DFT results

WC predicts that a (010)-oriented monoclinic Tl3AsSe2S surface (Cm) (4.8 Å slab) (remark: doubtful: it includes the strain energy of another functional's geometry) has an E_surf of 0.3 J/m2.

PBE gives a (11-20)-oriented rhombohedral CuCrAsBr surface (R3m) (7.4 Å slab) an E_surf of 0.1 J/m2.

As measured, TaC (phase not stated) has a mean surface energy of 1.29 J/m² (1373 K). LDA gives a (110)-oriented rock-salt TaC surface (6.3 Å slab) (remark: doubtful: it includes the strain energy of another functional's geometry) an E_surf of 4.0 J/m2.

WC gives a (11-20)-oriented wurtzite AlSb surface (13.1 Å slab) (remark: doubtful: it includes the strain energy of another functional's geometry) an E_surf of 0.6 J/m2.

r²SCAN gives a (11-20)-oriented trigonal W2MoTaN4 surface (P3m1) (7.2 Å slab) (remark: doubtful: it includes the strain energy of another functional's geometry) an E_surf of 2.8 J/m2.

PBEsol gives a (11-20)-oriented trigonal ordered In0.5Ga0.5Sb surface (P3m1) (11.1 Å slab) an E_surf of 0.4 J/m2.

PBE predicts that a (100)-oriented C54 TiGe2 surface (5.0 Å slab) (remark: doubtful: it includes the strain energy of another functional's geometry) has an E_surf of 1.4 J/m2.

PET-OMAD-S (machine-learned potential) gives the (10-10) surface of wurtzite InN (P63mc) (12.3 Å film) an E_surf of 1.3 J/m2.